SevenNet-l3i5 (machine-learned potential) predicts that MgNi₂Sc₃ [#123] has an enthalpy of formation of -0.4 eV atom⁻¹.

r2SCAN gives Nb5AlSn2 [I4/mcm] an enthalpy of formation of -0.3 eV atom⁻¹.